Simulation summary

BiSbTe3 in R3m, sheet, 2 layers | PBE+D3 | electron affinity (EA): 4.37 eV